formula & case & method & remark & result \\
\hline
a free-standing (101) film of 3 cation layers cut from tetragonal (P42/nmc) Hf0.5Zr0.5O2 & indexed on a 3.6 × 3.6 × 5.2 Å cell, Hf and Zr in alternate planes, in-plane lattice relaxed, with areas as cut, bare & r²SCAN+rVV10 & not checked against measurements & spacing between cation layers 1 and 2 (counted from the face with the higher vacuum level) 3.196 Å; spacing between cation layers 2 and 3 (counted from the face with the higher vacuum level) 3.202 Å \\
free-standing Al2O3(010) (θ parent phase, C2/m, thickness of 12 cation layers) & Miller indices referred to a 11.8 × 2.9 × 5.6 Å cell, clean surface & r²SCAN+rVV10 & not checked against measurements & spacing between cation layers 1 and 2 (counted from the surface, mean of both faces) 1.653 Å; spacing between cation layers 2 and 3 (counted from the surface, mean of both faces) 1.403 Å; spacing between cation layers 3 and 4 (counted from the surface, mean of both faces) 1.476 Å; spacing between cation layers 4 and 5 (counted from the surface, mean of both faces) 1.441 Å; spacing between cation layers 5 and 6 (counted from the surface, mean of both faces) 1.457 Å; spacing between cation layers 6 and 7 (counted from the surface, mean of both faces) 1.447 Å \\
freestanding (010)-oriented HfO2 thin film 2 cation layers thick, cut from the ferroelectric orthorhombic Pca2_1 phase & c as the polar axis, 2 O removed from each side per 26 Å² cell, 2 F added for every O removed & r²SCAN+rVV10 & not checked against measurements; it may have no barrier to the lower form; only metastable & spacing between cation layers 1 and 2 (counted from the surface, mean of both faces) 2.340 Å \\
free-standing α-Ga2O3(11-20) thin film (corundum, R-3c, 10 cation layers) & Miller indices referred to a 5.0 × 5.0 × 13.4 Å cell, clean surface & r²SCAN+rVV10 & not checked against measurements & spacing between cation layers 1 and 2 (counted from the surface, mean of both faces) 2.579 Å; spacing between cation layers 2 and 3 (counted from the surface, mean of both faces) 2.499 Å; spacing between cation layers 3 and 4 (counted from the surface, mean of both faces) 2.495 Å; spacing between cation layers 4 and 5 (counted from the surface, mean of both faces) 2.492 Å; spacing between cation layers 5 and 6 (counted from the surface, mean of both faces) 2.493 Å \\